Calculated properties

When Pb4InTe5 [I4/mmm] is calculated with r2SCAN+rVV10, the ΔE_f is -0.45 eV atom⁻¹.